First-principles data

Task: estimate the HSE06 result for cubic CdSe (space group F-43m, no. 216) (uniaxially strained by +2% along [110]).
Answer: calculated bandgap 1.44 eV
When unstrained CdSe (zincblende, F-43m) is measured, the band gap is 1.7 eV (300 K).

Q: What does MGGAC give for KMg₄As₃ (space group P4/mmm, no. 123) (cell parameters taken from KMg₄Sb₃)?
A: The calculated bandgap is 2.10 eV.

Q: What does LAK give for In₅Sb₃S₃ (space group Pmm2, no. 25)?
A: The calculated bandgap is 0.31 eV.

Q: What does PBEsol give for SrAu (space group R-3m, no. 166)?
A: The calculated bandgap is 0.00 eV.

Q: What does HISS give for Li₂BeS₂ (space group Ibam, no. 72)?
A: The calculated bandgap is 5.55 eV.

Task: estimate the MS0 result for CV₂ (space group P-3m1, no. 164) (+5.4% [0001]/[1-100] shear strain).
Answer: calculated bandgap 0.00 eV
Experiment gives unstrained VC0.5 (alloy, orthorhombic, Pbcn) a band gap of 0 eV (a metal, no gap).

Q: What does LC-ωPBE give for Cu₂MnSiSe₄ (space group I-42m, no. 121) (cell parameters taken from Cu₂CdSiSe₄)?
A: The calculated bandgap is 6.60 eV.

Q: What does B1WC give for RbK₂ScBr₆ (space group R3, no. 146)?
A: The calculated bandgap is 4.91 eV.

Q: What does HSE06 give for InAl₃P₂Sb₂ (space group Cm, no. 8) (+1.5% [010]/[001] shear strain)?
A: The calculated bandgap is 1.31 eV.

Q: What does HISS give for AgYSSe (space group R3m, no. 160)?
A: The calculated bandgap is 3.16 eV.

Q: What does HSE06 give for Cd₄Hg₂STe₅ (space group P3m1, no. 156) ((0001) biaxial strain, ε_∥ = +2%, ε_⊥ = 0)?
A: The calculated bandgap is 0.42 eV.

Task: estimate the PBEsol result for Sc₂InAlN₄ (space group R-3m, no. 166) ((0001) in-plane biaxial strain of -0.75%).
Answer: calculated bandgap 1.29 eV

Task: estimate the HISS+SOC result for Si3GeO8 (space group R-3).
Answer: calculated bandgap 6.08 eV

Q: What does HSE06 give for Mg₃HgTe₄ (space group P-43m, no. 215)?
A: The calculated bandgap is 1.96 eV.

Task: estimate the evGW@r²SCAN result for Ca4N2ClI (space group P-6m2) (-3% uniaxial strain along [11-20]).
Answer: calculated bandgap 4.09 eV

Q: What does LDA give for TiW2Al2 (space group P4/mbm)?
A: The calculated bandgap is 0.00 eV.

Q: What does HSE06 give for AlB₄N₅ (space group Imm2, no. 44) (under 6 GPa)?
A: The calculated bandgap is 4.68 eV.

Task: estimate the r2SCAN result for Li₂MgIr₃Ni₃Ga₃ (space group Imm2, no. 44).
Answer: calculated bandgap 0.00 eV

Q: What does HSE06 give for Ba₄Hf₃O₁₀ (space group I4/mmm, no. 139) (+0.75% [100]/[001] shear strain)?
A: The calculated bandgap is 5.18 eV.

Q: What does optB86b-vdW give for PtSn₃S₈ (space group R-3m, no. 166)?
A: The calculated bandgap is 0.89 eV.

Q: What does r²SCAN+D3(BJ)-ATM give for BeHg₃S₄ (space group I-42m, no. 121) ((001) in-plane biaxial strain of -1%)?
A: The calculated bandgap is 0.82 eV.

Task: estimate the r²SCAN+rVV10 result for Ni₂Ge (space group P6₃/mmc, no. 194) ((11-20) in-plane biaxial strain of +1%).
Answer: calculated bandgap 0.00 eV

Q: What does HISS give for Sr4As2ClBr (space group P2/m) (+1% biaxial strain in the (100) plane)?
A: The calculated bandgap is 2.26 eV.

Task: estimate the HISS result for Ba2GaAl (space group R3m).
Answer: calculated bandgap 0.00 eV

Q: What does HSE06 give for LiTiPtIn (space group F-43m, no. 216)?
A: The calculated bandgap is 1.37 eV.

Q: What does LDA give for BaYAgTe₃ (space group Cmcm, no. 63)?
A: The calculated bandgap is 0.69 eV.

Task: estimate the HSE06 result for YNbP2 (space group R-3m).
Answer: calculated bandgap 0.00 eV

Q: What does HSE06 give for InGaSbN (space group P4/nmm, no. 129)?
A: The calculated bandgap is 0.00 eV.

Q: What does OFR2 give for antiperovskite Co₃MgC?
A: The calculated bandgap is 0.00 eV.

Q: What does GW (G0W0@PBE) give for Rb₂SeBr₄ (space group I4/mmm, no. 139) ((110) in-plane biaxial strain of +2%)?
A: The calculated bandgap is 3.84 eV.

Q: What does HSEsol give for ZrAu₂CuZn₂ (space group C2/m, no. 12)?
A: The calculated bandgap is 0.00 eV.

Task: estimate the PBEsol result for delta-AuSn (space group P63/mmc) (+0.5% uniaxial strain along [11-20]).
Answer: calculated bandgap 0.00 eV
As measured, unstrained AuSn (B8_1, P63/mmc) has a band gap of 0 eV (a metal, no gap).